DFT results

Cu3InSe4 (space group I-42m), (100) surface, 14.0 Å film / HSE / N(E) within ~0.2 eV of EF: 0.458 states/eV per atom
RhPtCu2 (space group R3m), (11-20) surface, 5.3 Å film / r2SCAN+SOC / N(E) within ~0.2 eV of EF: 1.138 states/eV per atom
LaRhAl2, film, in (001) orientation,, ~11 Å thick, indexed on the ordered crystal's axes / mTASK / N(E) within ~0.2 eV of EF: 0.542 states/eV per atom
La3FeGa3Ge2 (space group P-62m), (10-10) surface, 6.2 Å thin film / r2SCAN+rVV10 / N(E) within ~0.2 eV of EF: 1.000 states/eV per atom
La2Pt3PdSn2 (space group P3m1) / r2SCAN+SOC / N(E) within ~0.2 eV of EF: 0.526 states/eV per atom
Y4RuCu3, film, in (110) orientation,, roughly 7 Å in thickness, outermost Cu sites occupied by Mn / GGA-PBEsol / N(E) within ~0.2 eV of EF: 1.217 states/eV per atom / degree of spin polarisation around EF: -37.28 % / largest atomic spin magnetic moment: 3.760 μ_B
Cs3Rb3Bi2, (11-20) film, about 10 Å thick / vdW-DF3-opt2 / N(E) within ~0.2 eV of EF: 0.888 states/eV per atom
KAgF3 (space group Pnma), (100) surface, 9.2 Å thin film / HISS / N(E) within ~0.2 eV of EF: 0.168 states/eV per atom
Mg2YIn3 (space group Cmmm), (100) surface, 4.5 Å thin film / r²SCAN (remark: doubtful) / N(E) within ~0.2 eV of EF: 0.708 states/eV per atom
CsCl-type VRu, (110) surface, 8.4 Å thin film / rVV10 / N(E) within ~0.2 eV of EF: 1.130 states/eV per atom
Hf2Zr2VN5 (space group C2/m), (110) surface, 11.9 Å thin film / HSE / N(E) within ~0.2 eV of EF: 0.184 states/eV per atom / degree of spin polarisation around EF: -13.54 % / largest atomic spin magnetic moment: 2.037 μ_B
Y4SiAs2Se (space group I-4m2), (100) surface, 5.7 Å thin film / r2SCAN+D3(BJ) / N(E) within ~0.2 eV of EF: 0.070 states/eV per atom
La2AgCu, (110) film, about 8 Å thick, with Au for the outermost Ag / BLYP (remark: doubtful) / N(E) within ~0.2 eV of EF: 1.126 states/eV per atom
ordered Hf0.5Zr0.5NbSi (space group I4mm) / r2SCAN+SOC / N(E) within ~0.2 eV of EF: 0.451 states/eV per atom
Ta2W3Mo2 (space group R-3m), (0001) surface, 12.9 Å thin film / GGA-PBEsol / N(E) within ~0.2 eV of EF: 0.836 states/eV per atom
Mg3Rh2NiIn3 (space group P-62m), (10-10) surface, 6.5 Å thin film / GGA-PBEsol / N(E) within ~0.2 eV of EF: 0.499 states/eV per atom
WCrB2 (space group I41md) / GGA-PBEsol / N(E) within ~0.2 eV of EF: 0.463 states/eV per atom
L10 FeNi (space group P4/mmm), (110) surface, 7.0 Å film / PBEsol+SOC / N(E) within ~0.2 eV of EF: 1.032 states/eV per atom / largest atomic spin magnetic moment: 2.889 μ_B / maximum absolute m_orb over all atomic sites: 0.073 μ_B
TaAlSi, film, in (0001) orientation,, ≈11-Å-thick layer / GGA-PBEsol / N(E) within ~0.2 eV of EF: 0.508 states/eV per atom
V3Cu (space group Cmmm), (010) surface, 5.8 Å thin film / HISS / N(E) within ~0.2 eV of EF: 0.652 states/eV per atom
Hf2AsP (space group R-3m) / r²SCAN / N(E) within ~0.2 eV of EF: 0.379 states/eV per atom / Fermi velocity averaged over the Fermi surface: 5.967 10⁵ m/s
V4Co5 (space group I4/mmm) / GAM / N(E) within ~0.2 eV of EF: 1.220 states/eV per atom
CoTeBr (space group Pmmn) / MVS (remark: doubtful) / N(E) within ~0.2 eV of EF: 0.398 states/eV per atom / degree of spin polarisation around EF: -24.53 %
Ni2CuAl2 (space group R3m), (11-20) surface, 9.3 Å thin film / r²SCAN / N(E) within ~0.2 eV of EF: 0.558 states/eV per atom
Zr2Ru3PdSi3 (space group Amm2), (010) surface, 16.3 Å thin film / HSE12s / N(E) within ~0.2 eV of EF: 0.404 states/eV per atom
Nb5In2 (space group C2/m), (001) surface, 14.7 Å film / r²SCAN / N(E) within ~0.2 eV of EF: 0.891 states/eV per atom
TiV3 (space group P4/nmm) / HSE03 / N(E) within ~0.2 eV of EF: 1.378 states/eV per atom
Ta3Ru4Al (space group R-3m), (11-20) surface, 10.9 Å thin film / HSE / N(E) within ~0.2 eV of EF: 0.336 states/eV per atom
PdZn5, film, in (010) orientation,, ≈12-Å-thick layer / OFR2 / N(E) within ~0.2 eV of EF: 0.264 states/eV per atom
Sc5SeS5 (space group C2/m), (100) surface, 16.4 Å thin film / v2-sregTM / N(E) within ~0.2 eV of EF: 0.409 states/eV per atom
Ta2Nb5, film, in (0001) orientation,, ~13 Å thick ({111} of the parent cubic lattice), outermost Ta replaced by Mo / HISS / N(E) within ~0.2 eV of EF: 0.978 states/eV per atom
LaGa3Al (space group I4mm), (100) surface, 11.2 Å thin film / HSE / N(E) within ~0.2 eV of EF: 0.265 states/eV per atom